Computed values

crystal, theory, calculated electronic band gap [eV]
B3 zirconium(IV) carbide, GW (G0W0 from PBEsol), 0.51